| formula | space group | case | theory | remark | vacuum work function [eV] | observed |
|---|---|---|---|---|---|---|
| V5RhPt4 | P4/mmm | (110) face, 5.7 Å film | HSE12s | - | 4.63 | - |
| TiPtSi2 | Pmn2_1 | (100) face, 4.0 Å film | HSE06 | doubtful | 4.68 | - |
| FeNiB2 | P2_1/m | (010) face, 6.0 Å film | r²SCAN | doubtful | 5.12 | - |
| Ba3Cu2Si4 | C2/m | (110) face, 7.7 Å film | r2SCAN+SOC | - | 2.93 | - |
| CaPtGe | P21/c | (001) surface, 3.5 Å film | mBEEF | - | 3.68 | - |
| Se | Cmcm | (010) surface, 7.8 Å film | PBEsol | - | 4.97 | Se (grey, P3121): work function 5.9 eV |
| LaNi3Zn2 | Cmcm | (110) face, 6.1 Å film | r²SCAN | - | 3.30 | - |
| MgNiSn2 | Cmmm | (100) face, 6.9 Å film | GAM | - | 4.03 | - |